the reaction N2O* → NO* + N* on Ru(0001) precovered with 2.9 CH2CHCH2 per nm² (1.02 nm² cell) was studied in RPBE//rev-vdW-DF2 (remark: the clean surface's value is doubtful), where its ΔE_a,app (covered − clean), with gas-phase reference states equals -0.02 eV.
Within r2SCAN+rVV10//rev-vdW-DF2, the reaction Si2H6* → 2 SiH3* on Co/Si-terminated CoSi(100) precovered with 3.4 CO per nm² (1.17 nm² cell) (remark: the same calculation in rev-vdW-DF2 missed its lab check on clean surfaces' barriers; the slab's lower magnetic state isn't used; the clean surface's value is doubtful) is found to have a ΔE_a,app (covered − clean), with gas-phase reference states of -0.03 eV.
Within RPBE//rev-vdW-DF2, the reaction CH3CH(CH3)OH* → CH3CH(CH3)O* + H* on Mo(110) precovered with 1.7 C6H6 per nm² (1.75 nm² cell) (remark: the clean surface's cell may differ in width) is found to have a ΔE_a,app (covered − clean), with gas-phase reference states of 0.33 eV.
the CH3CH2OH* → CH3CH2O* + H* step on the (111) facet of Ir precovered with 1.9 hfac per nm² (1.61 nm² cell, hfac: hexafluoroacetylacetonate) was studied in rev-vdW-DF2 (remark: this method missed its lab check on clean surfaces' barriers; the clean surface's cell may differ in width), where its ΔE_a,app (covered − clean), with gas-phase reference states equals 0.02 eV.